compound  system  method  remark  result
disordered RuO<sub>2</sub> layer on Ru(0001), with 3.8 OH per nm² (a model of ruthenium's native oxide)  reaction O-H* + Ru(EtCp)2 → O-Ru(EtCp)* + EtCpH (Ru(EtCp)2 = bis(ethylcyclopentadienyl)ruthenium), 10 Pa gas pressure, 1.57 nm² cell  transition-state theory on optB88-vdW//r2SCAN+rVV10  r2SCAN+rVV10 missed its lab check on sticking probabilities; a lower path may exist; an upper limit; its electronic state is in doubt; one patch of a glass that a learned potential made; with estimated vibrations  log k (base 10, k in s⁻¹) for the surface reaction from the adsorbed state at 250 °C -0.6
wurtzite CoO(0001) with 5.7 bridging OH per nm² (a model of cobalt's native oxide)  reaction [C2H5O]* + Hf(NMe2)4 → NMe2* + [C2H5O]Hf(NMe2)3 (Hf(NMe2)4 = tetrakis(dimethylamido)hafnium) at a full inhibitor layer of ethanol (bound by EtOH + OH* → C2H5O* + H2O; 5.7 per nm²), 1.40 nm² cell, gas at 10 Pa  transition-state theory on r2SCAN+rVV10  not checked against measurements; an unconfirmed saddle; with estimated vibrations  activation energy for reaction out of the adsorbed state from the Arrhenius equation at 250 °C 2.03 eV; log10 of the pre-exponential factor for the reaction from the adsorbed state in s⁻¹ at 250 °C 9.9; log k (base 10, k in s⁻¹) for the surface reaction from the adsorbed state at 250 °C -9.7; log10 of the probability of reaction per gas-surface collision at 250 °C -23.5